Calculated properties

When Te:Hf0.5Zr0.5O2 in the non-polar Pbcn phase, 6.25% Te on cation sites (stress-free, one quasi-random Hf15Zr15Te2O64 cell) is calculated with r2SCAN+rVV10, the Bader charge of Te (average) is 2.50 e, the Bader charge of Hf (average) is 2.74 e, the Bader charge of Zr (average) is 2.70 e and the Bader charge of O (average) is -1.35 e.